Calculated properties

Crystal; Case; Theory; Remark; Result
thermal ALD of RhSi on silicon-terminated RhSi(011) (MnP structure type, b < a < c) with Rh(CH2CHCH2)3 as the precursor followed by SiH4 as the co-reactant; doses: 10 Pa for 2 s then 100 Pa for 10 s, with 5 s purges; a mean-field microkinetic model on r2SCAN+rVV10//rev-vdW-DF2 (worse than guessing on published processes); "this model missed its lab check; growth from the precursor alone may be false; the precursor already loosens a ligand as it lands; the model has no sink for the precursor's carbon, so any that stays limits growth; self-limited growth; the deposit may be partly another silicide or the metal"; "net Rh growth per cycle (100 °C) 0.16 atoms/nm²; net Si growth per cycle (100 °C) 0.21 atoms/nm²"
Rh(acac)(cod)–purge–Si2H6–purge sequence for thermal ALD of Rh on Rh(211); doses: 10 Pa for 2 s then 100 Pa for 10 s, with 5 s purges, acac: acetylacetonate, cod: 1,5-cyclooctadiene; a mean-field microkinetic model on RPBE//rev-vdW-DF2 (worse than guessing on published processes); "this model missed its lab check; every site acts as a step edge in the model; the precursor already loosens a ligand as it lands; the model has no sink for the precursor's carbon, so any that stays limits growth; saturation is unsure, as dense layers rebuild the surface; no growth of Rh, with solid RhSi favoured; that may be false, as this functional puts deposition too far uphill"; "net Rh growth per cycle (100 °C) 0.00 atoms/nm²; net Rh growth per cycle (200 °C) 0.00 atoms/nm²; net Rh growth per cycle (300 °C) 0.00 atoms/nm²; net Rh growth per cycle (400 °C) 0.00 atoms/nm²"